1. TiAlSi (P-62m), on the lattice of ScAlSi: PBEsol+DMFT largest paramagnetic-state d-shell local moment at long times 0.273 Bohr magnetons, instantaneous d-shell moment (maximum over sites) 1.681 Bohr magnetons, mass enhancement factor 1.215
2. MnFe2Co3 (P4/mmm), -2.4% biaxial strain parallel to (110): PBEsol+DMFT largest paramagnetic-state d-shell local moment at long times 3.267 Bohr magnetons, instantaneous d-shell moment (maximum over sites) 3.490 Bohr magnetons